First-principles data

Compound, Space group, Case, Theory, Result
tungsten, Im3̄m, "substitutional Ge (W site) at the 1/2⟨111⟩ dislocation of edge character, slip vector 1/2⟨111⟩ on (110), line sense along ⟨112⟩, one defect per 7.7 Å of dislocation length", PBEsol, distance from the dislocation core center to the most stable site 0.7 Å
platinum, Fm3̄m, "Pt vacancy at the 60° 1/2⟨110⟩ dislocation, slip vector 1/2⟨110⟩ on (111), line sense along ⟨110⟩, one defect per 8.3 Å of dislocation length", PBEsol, distance from the dislocation core center to the most stable site 4.3 Å; excess Voronoi volume of its most stable site in the clean dislocation core -1.1 %